Calculated properties

CCCHCC on the Al/Ni-terminated (110) surface of NiAl was studied in rev-vdW-DF2, where its smallest bond length between C of the adsorbate and Ni of the surface equals 1.89 Å, its smallest bond length between C of the adsorbate and Al of the surface equals 2.04 Å, its maximum C–C bond distance in the adsorbate equals 1.43 Å and its d(C–H) in the adsorbate equals 1.10 Å.

Within rev-vdW-DF2, the CH3CH(CH3)NC adsorbate on Ni(111) is found to have a smallest bond length between C of the adsorbate and Ni of the surface of 1.93 Å, a max. C-N bond length (adsorbate) of 1.45 Å and an intramolecular C–C bond length of the adsorbed species of 1.53 Å.